## orthorhombic MnCoNi2 (Pmmm, orthorhombic), +1.5% biaxial strain parallel to (001), zero out-of-plane strain
MEAM (force field) results
energy difference ΔE with respect to the unstrained lattice: 6.472 meV atom⁻¹
average in-plane stress (tensile positive): 5.886 GPa

## orthorhombic HfTiGe2O8 (Imm2, orthorhombic), +1.5% biaxial strain parallel to (001), zero out-of-plane strain
HSE06 results
remark: doubtful: two programs disagree under PBEsol
energy difference ΔE with respect to the unstrained lattice: 6.539 meV atom⁻¹

## orthorhombic Nb15V (Cmmm, orthorhombic), +6.75% shear, axes [001] and [100]
GFN1-xTB (tight binding) results
energy difference ΔE with respect to the unstrained lattice: 12.39 meV atom⁻¹
shear stress σs: 3.579 GPa

## Pt2Si (P-62m), +2.25% shear strain between [0001] and [1-100]
MACE-MPA-0 (machine-learned potential) results
energy difference ΔE with respect to the unstrained lattice: 1.408 meV atom⁻¹
shear stress σs: 1.346 GPa

## tetragonal TaMoCo4Al2 (P4/mmm, tetragonal), +1.5% equibiaxial strain in (001)
EAM (force field) results
energy difference ΔE with respect to the unstrained lattice: 0.678 meV atom⁻¹
average in-plane stress (tensile positive): 0.649 GPa

## monoclinic HfZr3Ni2Ge2Si2 (Cm, monoclinic), -4.5% equibiaxial strain in (010)
r2SCAN results
energy difference ΔE with respect to the unstrained lattice: 59.82 meV atom⁻¹
average in-plane stress (tensile positive): -14.25 GPa

## cubic Hf3N4 (I-43d), +3% biaxial strain in the (110) plane
r2SCAN results
energy difference ΔE with respect to the unstrained lattice: 19.78 meV atom⁻¹
average in-plane stress (tensile positive): 8.569 GPa

## tetragonal Pb4HgTe5 (I4/mmm, tetragonal), +2% biaxial strain parallel to (001), zero out-of-plane strain
PBEsol results
energy difference ΔE with respect to the unstrained lattice: 8.572 meV atom⁻¹
average in-plane stress (tensile positive): 2.071 GPa

## WMoO6, free-standing 2D crystal, in-plane strain: -1%, biaxial
r2SCAN results
energy difference ΔE with respect to the unstrained lattice: 2.886 meV atom⁻¹
average in-plane stress (tensile positive): -2.387 N/m

## trigonal ZnHgSSe (P3m1, trigonal), -3% equibiaxial strain in (10-10)
rVV10+U results
energy difference ΔE with respect to the unstrained lattice: 12.04 meV atom⁻¹
average in-plane stress (tensile positive): -2.527 GPa

## trigonal Zn6STe5 (P3m1, trigonal), +1.5% equibiaxial strain in (10-10)
PET-OMat-S (machine-learned potential) results
energy difference ΔE with respect to the unstrained lattice: 3.218 meV atom⁻¹
average in-plane stress (tensile positive): 1.232 GPa

## RhCo3Ni2Ga6 (I4/mmm), -1.5% biaxial strain in the (110) plane
SevenNet-0 (machine-learned potential) results
energy difference ΔE with respect to the unstrained lattice: 1.193 meV atom⁻¹
average in-plane stress (tensile positive): -0.803 GPa